Calculated properties

* Sc<sub>6</sub>TeSe<sub>3</sub> (P2<sub>1</sub>/m, no. 11): DFT-r2SCAN number of electrons in occupied 3d states per Sc atom 2.0, occupied Sc 3d band center relative to the Fermi level -2.04 eV, number of electrons in occupied 5s states per Te atom 1.6, occupied Te 5s band center relative to the Fermi level -12.96 eV, number of electrons in occupied 5p states per Te atom 4.5, occupied Te 5p band center relative to the Fermi level -4.70 eV